Simulation summary

r²SCAN run on Ba2LaVO6 (Cmc21) finished: static k value = 12.6
r²SCAN+rVV10 run on matlockite-type PbBrF finished: magnetic moment = 0.00 μ_B/atom
r²SCAN run on Na3BP2 (P21/c) finished: heat of formation = -0.48 eV atom⁻¹
an independent-particle absorption spectrum (r²SCAN+D4, shifted to HSE06's gap) run on TiS2 (R-3m) finished: electronic contribution to the relative permittivity at the independent-particle level = 12.27, polarization-dependent absorption edge shift = 0.44 eV, α(1550 nm) = 0.00 per μm, theoretical absorption onset relative to the band gap = 0.48 eV [lab value: TiS2 (P-3m1): electronic permittivity = 13.7 (in the basal plane, infrared reflectivity)]
r²SCAN+rVV10 run on SrCu2GeSe4 (I222) finished: heat of formation = -0.76 eV atom⁻¹
r²SCAN+rVV10 run on PdBr2 (C2/c) finished: magnetic moment = 0.00 μ_B/atom
r²SCAN run on BaPt2In2 (I4/mmm) finished: average 700–1350 nm optical absorption per particle volume for a small spherical nanoparticle in water = 6.6 μm² per μm³, average 400–700 nm optical absorption per particle volume for a small spherical nanoparticle in water = 24.0 μm² per μm³
r²SCAN run on Tl5Se3 (I4/m) finished: volume = 29.6 Å³ per atom
r²SCAN run on ScRh6Ir (Fm-3m) finished: width of the photon-energy interval showing hyperbolic behaviour = 0.00 eV, CIELAB chroma C*ab = 7, L* colour parameter = 91, red–green coordinate a* = -2, CIE b* = 7, smallest principal plasma frequency ħω_p = 7.14 eV
r²SCAN run on LiMg2Al (Fm-3m) finished: theoretical density = 1.79 g cm⁻³, cohesive energy Ec = 2.22 eV atom⁻¹, electronic density of states at the Fermi level N(EF) = 0.294 per eV per atom
r²SCAN run on NiGa (P6/mmm) finished: magnetic moment = 0.00 μ_B/atom
PBE run on Na2LiSb (F-43m) finished: volume = 23.4 Å³ per atom
PBEsol, for one domain at 0 K run on La3MgGa3Si2O14 (P321) finished: abs(d33) = 0.0 pC/N
PBEsol, Reuss's bound at 300 K run on LaRhSi3 (I4mm) finished: Reuss lower bound on the bulk modulus at room temperature from GGA-PBEsol = 122 GPa
r²SCAN+U run on Li2FeO3 (Immm) finished: heat of formation = -1.82 eV atom⁻¹
r²SCAN run on Ho9Ti6TaO28 (Cm) (remark: 4f moments left out) finished: magnetic moment = 0.00 μ_B/atom
r²SCAN run on Li25Lu6Ir5 (P4/mmm) finished: ⟨ε2^inter⟩ (λ = 800–2500 nm) = 15.5, average 700–1350 nm optical absorption per particle volume for a small spherical nanoparticle in water = 2.9 μm² per μm³, average 400–700 nm optical absorption per particle volume for a small spherical nanoparticle in water = 68.9 μm² per μm³
HSE06 run on CdNiBr4 (R-3m) finished: theoretical Eg^dir = 3.63 eV
PBE run on ReGa3 (Cmmm) finished: volume = 19.0 Å³ per atom
r²SCAN+rVV10 run on Cr(SH)S (R3m) finished: magnetic moment = 0.00 μ_B/atom
DD-RSH-CAM with spin-orbit coupling run on Na2TlTaSe4 (I-42m) finished: theoretical band-gap energy = 2.84 eV
r²SCAN+rVV10 run on HgZnCr2O8 (P-1) finished: theoretical band-gap energy = 2.11 eV
r²SCAN run on Cs2Pd (P63/mmc) finished: magnetic moment = 0.00 μ_B/atom
r²SCAN run on RbIrPbH6 (R3m) finished: theoretical density = 6.01 g cm⁻³, cohesive energy Ec = 2.95 eV atom⁻¹